When BaCuIrO₆ (C2, no. 5) is calculated with HSE06, the calculated E$_g$ (direct) is 1.78 eV. When Sm$_3$ReO$_8$ (No. 14) is calculated with r2SCAN, the mean Sm Bader volume is 14.8 Å3, the mean Re Bader volume is 8.5 Å3 and the mean O Bader volume is 12.6 Å3.